First-principles data

According to r2SCAN+U, orthorhombic ZnNiSnO₄ in #74 has an elastic modulus c44 of 94.9 GPa, an elastic modulus c55 of 77.7 GPa and an elastic modulus c66 of 52.1 GPa.